Calculated properties

Crystal  Case  Functional  Titanium–oxygen separation along the bond to the leaving group [Å]  Imaginary frequency (absolute value) [cm⁻¹]
fifth transition state in the aqueous cleavage of the Ti-O bond of Ti(OH)3-OSi(OH)3 (a cluster model of a silicate of Ti) by H2O2 (keeping its O-O bond)  3 further explicit waters, etchant at 1 mol/L, a path on which the metal first binds the new group; at this point: Ti-O breaks  B3LYP-D4/C-PCM  2.593  52